Simulation summary

Task: estimate the PBEsol result for a neutral Ta vacancy in TaNb2CN2 (space group P3m1) (24-atom cell).
Answer: density of states within about 0.4 eV of the Fermi level 0.326 states/eV per atom

Q: What does PBEsol give for Ga substituting for Al in Ti2AlC MAX phase (space group P63/mmc) (1 in 8)?
A: The density of states within about 0.4 eV of the Fermi level is 0.406 states/eV per atom.

Task: estimate the r2SCAN result for ZrTi2Ga4 (space group I4/mmm).
Answer: density of states within about 0.4 eV of the Fermi level 0.612 states/eV per atom

Q: What does PBEsol give for Ti₂SnN₃Br (space group No. 123)?
A: The density of states within about 0.4 eV of the Fermi level is 0.454 states/eV per atom.

Q: What does AM05 give for a neutral Hf vacancy (site 1 of 2) in Hf2ZrCN2 (space group Imm2) (30-atom cell)?
A: The density of states within about 0.4 eV of the Fermi level is 0.214 states/eV per atom.

Q: What does PBEsol give for Ta2NbW3C5 (space group P1)?
A: The density of states within about 0.4 eV of the Fermi level is 0.387 states/eV per atom and the energy of mixing from Nb3W3C5 and Ta3W3C5 in the Cm structure is -1.932 meV/atom.

Task: estimate the PBE result for Bi on the W site (BiW) in WMoTe₄ (space group No. 11) (1 in 4).
Answer: density of states within about 0.4 eV of the Fermi level 0.443 states/eV per atom

Task: estimate the LAK result for As substituting for Sn in RuSn2 (space group I4/mcm) (6.25% As).
Answer: density of states within about 0.4 eV of the Fermi level 0.514 states/eV per atom